Simulation summary

Crystal	Case	Functional	Remark	C_Q (e²qQ/h) of ¹¹⁵In [MHz]	Asymmetry parameter of the nuclear quadrupole interaction
amorphous InGaZnO4	In atom (bonded to 5 O; 3.27 Å from the defect) at an O vacancy holding one H (charge -1; as H on metal; the missing O was bonded to 1 In and 3 Zn; nearest metals In at 1.4 Å, Zn at 2.2 Å, Zn at 2.4 Å, Zn at 3.0 Å and In at 3.2 Å)	r2SCAN meta-GGA	such values missed their lab check, which had only other elements; a learned potential made the glass; metals trap two of the electrons, and in HSE06 such forms are almost never as stable as charge +1; includes a lasting rearrangement of the glass	-190	0.70